MnGa₂Br₄Cl₄ [No. 12] was studied in r2SCAN+U+rVV10, where its electron effective mass equals 0.60 mₑ.
BaMnSn₂Se₄ [No. 63] was studied in r2SCAN+rVV10, where its electron effective mass equals 0.70 mₑ.
KCeCr₂O₈ [No. 164] was studied in r2SCAN+U, where its electron effective mass equals 3.10 mₑ.
C₁₆H₁₄N₄ [No. 2] was studied in r2SCAN+rVV10, where its electron effective mass equals 7.90 mₑ.